Simulation summary

We ran HSE on the point defect Feᵢ in 4H-carborundum (4H polytype, charge -1, spin 1/2, about C1 symmetry, nucleus: C with 4 Si at 1.78 to 1.94 Å and 1 Fe at 2.02 Å, 2.02 Å from the atom with the most spin) and found that its isotropic ¹³C hyperfine coupling a is -8.75 MHz, its axial ¹³C hyperfine coupling b (A∥ = a + 2b) is 1.85 MHz, its net spin on the atom (in its Voronoi cell) is -0.010 electrons, its net s spin on the atom (in its PAW sphere) is -0.001 electrons and its net p spin on the atom (in its PAW sphere) is -0.003 electrons.